We ran the RPA on formation and cohesion (on r2SCAN's orbitals) on TiNi9Ge2 in P4/mmm and found that its cohesive energy E_coh from ACFDT-RPA is 4.53 eV per atom.